r2SCAN+rVV10 gives the ligand transfer F* + HCl → Cl* + HF, which hands Cl to a top Zr atom (originally bonded to 5 F and 3 O) on F-covered monoclinic ZrO2(-111), 18.0 F atoms/nm² (cell area 1.33 nm²) (remark: the ligand ends on another atom; the starting site has a lower form; the surface is metastable, as it has a lower form) a Cl-Zr distance in the product between the atoms that were meant to bond of 4.28 Å.